Simulation summary

The (001) surface of rock-salt InN in Fm-3m (11.6 Å film) was studied in DFT-PBEsol (remark: doubtful), where its density of states N(E) averaged over approximately EF ± 0.2 eV equals 0.076 states/eV per atom.
Within PET-OMat-S (machine-learned potential), a (010)-oriented surface of α-Ga (15.3 Å film) is found to have a surface energy per unit area of 0.70 J/m². When Ga (Cmce) is measured, the mean surface energy is 0.77 J/m² (293 K).
Within DFT (LDA), the (010) surface of LiGaS2 in Pna21 (15.8 Å film) is found to have an E_vac − E_CBM of 3.77 eV.
A freestanding sheet of orthorhombic GeS in Pnma, #62 (3 layers) was studied in rVV10, where its avg. NN distance rNN equals 2.474 Å, its thickness t measured between outermost atomic centres equals 13.40 Å and its average spacing between neighboring layers equals 5.382 Å.
Within DFT (r2SCAN), intermetallic CdZn5 in P-6m2, #187 is found to have a density of states N(E) averaged over approximately EF ± 0.4 eV of 0.246 states/eV per atom.
Sn substituting for P in Li2ZnCdP2 in P-4m2 (25% Sn) was studied in DFT-PBE, where its length of lattice vector a equals 4.284 Å, its lattice parameter c equals 6.193 Å, its average distance from the dopant site to its 8 nearest neighbors equals 2.754 Å and its volume change per atom equals 8.308 %.
Within DFT-PBEsol, the C_i[0] defect in intermetallic ZnAl2 in P-3m1, #164 (24-atom cell, Zn-rich) (remark: doubtful) is found to have a formation enthalpy of 1.37 eV.
Within PET-MAD-S 1.6 (machine-learned potential), a neutral Pd vacancy in PdS2 in Pbca (24-atom cell, S-rich) (remark: doubtful: it relaxed to a cell whose proportions differ from the given one's by over 8%) is found to have a formation enthalpy of 1.14 eV.